DFT results

Within rev-vdW-DF2, Ge4SSe3 (Pm, no. 6) is found to have an average volume per atom of 22.8 Å3/atom.

rock-salt tin monosulfide was studied in DFT-PBEsol (remark: doubtful; without LO-TO splitting), where its highest Γ-point phonon frequency equals 37 1/cm.

Ca2OsH6 (Fm-3m, no. 225) (+1% isotropic strain within the (110) plane) was studied in DFT-PBEsol, where its lowest zone-center optical phonon frequency (negative if imaginary) equals 165.5 1/cm.

Within r²SCAN+rVV10, AuSn2 (I4/mmm, no. 139) is found to have a calculated energy gap of 0.00 eV. Experiment gives AuSn2 (Pbca) a band gap of 0 eV (a metal, no gap).

Within optB88-vdW, TiSiO4 (titanium orthosilicate) (P321, no. 150) is found to have a calculated smallest valence-to-conduction band gap at the same k-point of 3.694 eV.

HfNbAlC (P-3m1) (+3% uniaxial strain along [0001], other dimensions held) was studied in DFT-r2SCAN, where its mean density of states in a window of roughly ±0.2 eV centred on EF equals 0.327 states/eV per atom, its elastic strain energy equals 11.98 meV/atom and its uniaxial stress σ (positive in tension) equals 8.074 GPa.

B27 titanium monosilicide (uniaxial strain ∥ [010]: -1%) was studied in DFT-r2SCAN, where its average volume per atom equals 14.7 Å3/atom.

Cu2InGaS4 (I-4) was studied in DFT-PBE, where its calculated energy gap equals 0.32 eV.

Within DFT-PBE, Co3Ni3Cd2N2 (Pmmm, no. 47) (uniaxial strain ∥ [100]: +1.5%) is found to have a net magnetization of 0.36 μB/atom.

Within DFT-PBEsol, K3NaSe2O6 (P-3) is found to have an effective mass of electrons of 1.36 m₀.

LiCu4PAs2 (P4/mmm, no. 123) (under 8 GPa pressure) was studied in DFT-PBEsol, where its average volume per atom equals 16.3 Å3/atom.

Within MACE-MPA-0 (machine-learned potential), GeHfO4 (P-421m, no. 113) is found to have an elastic stiffness c44 of 103.4 GPa, a VRH Poisson's ratio of 0.273, a polycrystalline longitudinal sound velocity of 6.388 km/s, a shear sound speed (polycrystalline) of 3.567 km/s and a θD from the mean sound velocity of 529.7 K.